{"formula": "Cu2Ni2AsP", "sg": "P4mm, No. 99", "xc": "LDA", "electronic density of states near the Fermi level (within about 0.2 eV) [states/eV per atom]": 0.652}
{"formula": "La2NiCuGe2", "sg": "P-6m2", "xc": "LDA", "electronic density of states near the Fermi level (within about 0.2 eV) [states/eV per atom]": 0.631}
{"formula": "LaAgZnAl2", "sg": "Imm2, No. 44", "xc": "r2SCAN", "electronic density of states near the Fermi level (within about 0.2 eV) [states/eV per atom]": 0.430, "Drude plasma energy ħω_p averaged over directions [eV]": 4.866, "direction-averaged resistivity scaling figure of merit (ρ0λ) [10⁻¹⁶ Ω m²]": 14.81}
{"formula": "Co2TiSi2", "sg": "I4/mmm", "xc": "r2SCAN", "electronic density of states near the Fermi level (within about 0.2 eV) [states/eV per atom]": 0.485, "Drude plasma energy ħω_p averaged over directions [eV]": 4.380, "intraband plasma energy for polarisation parallel to the basal plane [eV]": 3.677, "c-axis unscreened plasma energy [eV]": 5.523, "direction-averaged resistivity scaling figure of merit (ρ0λ) [10⁻¹⁶ Ω m²]": 11.59, "ρλ figure of merit for basal-plane transport [10⁻¹⁶ Ω m²]": 15.35}
{"formula": "Mo2Ru4AgAl", "sg": "R-3m, No. 166", "case": "uniaxial strain ∥ [0001]: -3.6%, transverse dimensions constant", "xc": "r2SCAN", "electronic density of states near the Fermi level (within about 0.2 eV) [states/eV per atom]": 0.291, "strain energy Es [meV/atom]": 26.50, "uniaxial tensile stress (negative in compression) [GPa]": -17.35}
{"formula": "InGe", "sg": "Fd-3m", "xc": "TM", "electronic density of states near the Fermi level (within about 0.2 eV) [states/eV per atom]": 0.525}
{"formula": "Ta3MoAs4", "sg": "C2, No. 5", "xc": "PBEsol", "electronic density of states near the Fermi level (within about 0.2 eV) [states/eV per atom]": 0.451}
{"formula": "Ge3S2Se3Te", "sg": "P3m1, No. 156", "xc": "rVV10", "electronic density of states near the Fermi level (within about 0.2 eV) [states/eV per atom]": 0.338}